According to r2SCAN+rVV10, the (2 0 1) surface of monoclinic In₂GeSe₄ [C2/m, monoclinic] (terminated by Se over Se and In) has a mean tensile surface stress (τ_11 + τ_22)/2 of -0.1 N/m.
According to r2SCAN with HSE06 band edges, Sb on Te's site in Ba2CaTeO6 [Fm-3m] (in the growth that favours it most) has a formation energy (charge +1, Fermi level at VBM) of 0.43 eV, a formation energy (charge 0, Fermi level at VBM) of 0.45 eV and a formation energy (charge -1, Fermi level at VBM) of 1.54 eV.
At the r2SCAN+rVV10 with HSE06 band edges level, a Li dopant on a Cd site (LiCd) in monoclinic Mg₂CdTe₃ [Cc, monoclinic] (remark: further charges may be stable) shows a full width at half maximum of the emission band at 300 K for electron capture at charge 0 of 0.35 eV.
According to HSE, the (101) surface of MgZnSi2P4 [I-4] (ending in half a plane of P over Mg, from the bulk band edges) has an ionisation energy of 5.2 eV.
At the r²SCAN level, a neutral vacant Co site (VCo) in triclinic CoNi₇Si₈ [P1̄, triclinic] (Co-rich conditions) shows a formation energy E_f of 2.1 eV.
According to r2SCAN+rVV10 with HSE06 band edges, a Eu dopant on a Hg site (EuHg) in tetragonal MgHgSn₂P₄ [I4̄, tetragonal] has a no-phonon line energy for electron trapping by the defect in charge state +1 of 0.94 eV, a reorganization energy for electron capture by the q = +1 defect of 0.06 eV, a photoluminescence peak energy for radiative recombination of a conduction-band electron with the defect in charge state +1 of 0.88 eV and a full width at half maximum of the emission band at 300 K for electron capture at charge +1 of 0.13 eV.
According to r²SCAN, the (1 0 0) surface of orthorhombic AgZnPS₄ [Pna2₁, orthorhombic] (terminated by 2 S over Zn) has an E_surf of 0.2 J/m2.
At the r²SCAN level, the (107) surface of La3Cu4P4O2 [I4/mmm] (ending in Cu over O) shows an E_surf of 0.8 J/m2.
According to r2SCAN+rVV10 with HSE06 band edges, Ac vacancy in CaAcAgTe3 [P21/m] (remark: further charges may be stable) has a PL FWHM (300 K, hole capture, initial charge 0) of 0.33 eV.
According to r2SCAN with HSE06 band edges, a Tm antisite on the Ba site (TmBa) in cubic Ba₂TmNbO₆ [Fm3̄m, cubic] (remark: further charges may be stable) has a number of unpaired non-4f electrons (q = +1) of 0.00 and a number of unpaired non-4f electrons (q = 0) of 1.
According to RPA+ on r2SCAN's orbitals, Pd migration by the interstitial mechanism in MoS2 (bulk 2H, charge 0) (remark: this method missed its lab check) has a migration barrier in the (0 0 1) plane of 0.57 eV.
At the r²SCAN level, a neutral vacant Y site (VY) in cubic YScZnAl [F4̄3m, cubic] (Y-rich conditions) shows a formation energy E_f of 1.6 eV.
At the r2SCAN with HSE06 band edges level, interstitial H (Hᵢ) in monoclinic Mg₂TaN₃ [C2/m, monoclinic] (at the chemical potential limit most favorable to the defect) shows a defect formation energy E^f for a mid-gap Fermi level of 0.87 eV.
At the r2SCAN+rVV10 level, a random solid solution of Ti₃TeSe₃ [C2/m, monoclinic] shows a mean abs. μ_spin in Ti spheres of 0.75 μ_B.
At the HSE level, the (1 1 1̄) surface of tilasite (CaMg(AsO₄)F) (terminated by Ca over O, from the bulk band edges) shows an electron affinity χ of 1.0 eV.
At the r2SCAN with HSE06 band edges level, W on Ta's site in Sr2CoTaO6 [Fm-3m] (remark: further charges may be stable) shows a ZPL energy for hole capture by the 0 charge state of 3.30 eV, a relaxation energy for hole capture in charge state 0 of 0.67 eV, an average phonon energy for hole capture in charge state 0 of 92 meV, a lower bound to the Huang-Rhys S factor for hole capture at a centre in charge state 0 of 7.3, a classical barrier for nonradiative hole capture in charge state 0 of 2.57 eV and a PL band maximum ħω_max for radiative capture of a VBM hole in charge state 0 of 2.63 eV.